Simulation summary

compound	space group	functional	V/N [Å³/atom]
W₂Hf₃C₅	I-4m2	LDA	14.0